hexagonal Ru (space group P63/mmc), Ir substitutional
functional: r²SCAN + defect scattering theory
remark: spin-orbit coupling would change it
direction-averaged residual resistivity per atomic percent in the dilute limit: 0.144 μΩ cm per at.%
a-axis residual resistivity per atomic percent in the dilute limit: 0.155 μΩ cm per at.%
specific residual resistivity along the c axis (dilute limit): 0.121 μΩ cm per at.%

layer-ordered wurtzite ZnO with Mg on 25% of cation sites, filling one basal plane after the next adjacent one, stress-free, Zn36Mg12O48 cell, lowest unconstrained path found for polarization reversal in 48 formula units
functional: r2SCAN meta-GGA
remark: not checked against measurements
polarization reversal barrier: 57.6 meV per formula unit

otherwise clean Si(001)-2×1, reaction Al(CH3)2* → AlCH3* + CH3* (decomposition of an adsorbed fragment; the group's CH3 moves to a surface Si atom that is three or more bonds from its site, and its Al atom bonds to a surface Si atom that is two bonds from its site) at the two atoms of one dimer (Si-Al(CH3)2 and Si-CH3), 2.36 nm² cell
functional: transition-state theory on HSE06-D3(BJ)//r²SCAN+rVV10
remark: r2SCAN+rVV10 missed its lab check on barriers; a state with two lone dangling bonds may have a lower, spin-polarized form; the surface rearranged as it relaxed
log10 of the rate coefficient in s⁻¹ for crossing the barrier from the path's starting point at 400 °C: 10.0
log10 of the rate coefficient in s⁻¹ for crossing the barrier from the path's starting point at 600 °C: 10.6
log10 of the rate coefficient in s⁻¹ for crossing the barrier from the path's starting point at 800 °C: 10.9
log10 of the rate coefficient in s⁻¹ for crossing the barrier from the path's starting point at 1000 °C: 11.2

α-quartz SiO2, complex formed by an interstitial F atom and O-site C, charge +1, atom: Si with 3 O at 1.59 to 1.60 Å and 1 C at 1.91 Å, 1.9 Å from the defect
functional: HSE06 ΔSCF on r²SCAN geometries
remark: such values missed their lab check; the frozen core may make Si's shifts 10 to 20% too large
binding-energy shift of the Si 2p photoemission peak from its position in the defect-free material: 1.07 eV

Co at the Rh(111)/TaN(0001) coincidence interface with Ta-terminated WC-type TaN, one solute atom per 1.00 nm², matched at 16:13 surface cells, rotated by 13.9°, TaN strained by 1.5% and 1.5%
functional: RPBE
remark: the same calculation in r2SCAN missed its lab check; an idealized interface, with no sites tried inside the TaN; the conductor would break within itself first
Rice-Wang strengthening energy per solute atom (positive = strengthening, negative = embrittling), solute remaining on the Rh surface: -0.15 eV

vapor-phase exchange reaction of In(CH3)3 with SiH3N(CH3)2 yielding In(N(CH3)2)(CH3)2 and SiH3CH3
functional: ωB97X-D3(BJ)
In–C interatomic distance for the bond that reacts in the first reactant: 2.15 Å
Mayer bond order of the reacting In-C bond in the first reactant: 1.03
Hirshfeld atomic charge on indium in reactant 1: 0.60 e
Si–N bond length (reacting bond, second reactant): 1.72 Å
Mayer bond index for the Si-N bond that reacts in the second reactant: 1.11
Hirshfeld partial charge on the Si atom of the second reactant: 0.34 e

isolated neutral N–K atom pair, lowest electronic state found, relative to the separate atoms
functional: scalar-relativistic CCSD(T)
remark: not checked against measurements
interatomic potential at 0.35 Å: 894.6 eV
interatomic potential at 0.4 Å: 647.6 eV
interatomic potential at 0.45 Å: 485.8 eV
interatomic potential at 0.5 Å: 373.3 eV
interatomic potential at 0.6 Å: 221.5 eV
interatomic potential at 0.7 Å: 127.2 eV

clean AlN (11-20), reaction Ga (adatom) + Al (top layer) → Ga (top layer) + Al (adatom) (an adatom's exchange into the top layer), 1.07 nm² cell
functional: transition-state theory on rev-vdW-DF2//r²SCAN+rVV10
remark: not checked against measurements
log10[k(1100 °C)/s⁻¹]: 2.9
log10[k(1350 °C)/s⁻¹]: 4.4
log10[k(1600 °C)/s⁻¹]: 5.5

planar-constrained hexagonal h-Ga0.75Sc0.25N with 16.7% of the cations replaced by B, stress-free, one quasi-random Ga28Sc12B8N48 cell
functional: DFT (PBEsol)
remark: not checked against measurements
a-axis lattice constant: 3.269 Å
unit-cell dimension along the c axis: 4.854 Å

non-crystalline InGaZnO4 formed by cooling at 270 kelvin per picosecond, O atom (bonded to 1 In, 2 Ga and 1 Zn; 2.89 Å from the defect) at interstitial H (charge -1; as H on metal; nearest metals Zn at 1.7 Å, In at 1.9 Å, Zn at 2.6 Å, Ga at 2.8 Å and Ga at 3.0 Å)
functional: LAK on r²SCAN geometries
remark: such values missed their lab check; a learned potential made the glass; usually not the lowest form at this charge
¹⁷O NMR quadrupolar coupling parameter C_Q: -1.86 MHz

a-Ta2O5 (4.7 OH/nm²), reaction O-H* + MoCl5 → O-MoCl4* + HCl at a full inhibitor layer of bis(dimethylamino)dimethylsilane (bound by SiMe2(NMe2)2 + H* → SiC4H12N* + C2H7N; 3.1 per nm²), less one molecule per cell,, 1.27 nm² cell
functional: r²SCAN+rVV10
remark: not checked against measurements; an unconfirmed saddle; one patch of a glass that a learned potential made; other bonds change too; the slab has a lower form
energy of the transition state with respect to the separated reactants: -0.71 eV
change in transition-state energy due to the inhibitor (inhibited − uninhibited, most favorable site on each): 1.44 eV

gas-phase reaction Rh(EtCp)(cod) + NH3 → Rh(NH2)(cod) + EtCpH, cod: 1,5-cyclooctadiene
functional: ωB97M(2)//PBE0-D3(BJ)
remark: not checked against measurements
reaction enthalpy at 298 K: 242.0 kJ/mol

CH3CO(a) → CH3(a) + CO(a) on the tungsten (110) surface
functional: harmonic transition-state theory on optB88-vdW//rev-vdW-DF2
remark: the same calculation in rev-vdW-DF2 missed its lab check on barriers
log10 of the forward rate constant in s⁻¹ at 200 °C: -2.0
log10 of the forward rate constant in s⁻¹ at 300 °C: 0.7
log10 of the forward rate constant in s⁻¹ at 400 °C: 2.7
log10(k_rev/s⁻¹) at 300 °C, per site at unit coverages: 0.9

an isolated pair of neutral Al and In atoms, lowest electronic state found, classical scattering by the repulsive part of the potential, Al striking In at rest, by laboratory energy
functional: scalar-relativistic r²SCAN
remark: not checked against measurements
nuclear stopping cross-section εn at an incident energy of 123 eV: 144 eV Å²
nuclear stopping cross-section εn at an incident energy of 370 eV: 263 eV Å²
nuclear stopping cross-section εn at an incident energy of 1235 eV: 439 eV Å²
nuclear stopping cross-section εn at an incident energy of 3705 eV: 627 eV Å²

cubic Ta (space group Im-3m), under a constant hydrostatic tension of 2 GPa
functional: r2SCAN meta-GGA
cell parameter a: 3.314 Å
measured: Ta (Im-3m) at ambient pressure: a = 3.303 Å (293 K, X-ray diffraction)

magnesium- and germanium-codoped wurtzite AlN, with 25% and 25% of cation sites occupied, respectively, stress-free, one quasi-random Al24Mg12Ge12N48 cell
functional: r²SCAN+rVV10
mean Z*⊥(Al), perpendicular to c: 2.57 e
mean Born dynamical charge of Al along [0001] or [001] (c axis): 2.69 e
mean Z*⊥(Mg), perpendicular to c: 1.84 e
mean Born dynamical charge of Mg along [0001] or [001] (c axis): 1.99 e
mean Z*⊥(Ge), perpendicular to c: 3.05 e
mean Born dynamical charge of Ge along [0001] or [001] (c axis): 3.16 e